DFT results

(111) face of bare copper, ordered monolayer of the carboxylic acid C12H24O2 (R-COOH → RCOO* + ½ H2, R = undecyl), molecules packed at 5.21 per nm², 2 to a cell by BEEF-vdW on rev-vdW-DF2 geometries (remark: not checked against measurements) -> monolayer formation energy per molecule from the uncoated substrate and the vapor (negative values favorable) -1.01 eV, Φ_bare 4.99 eV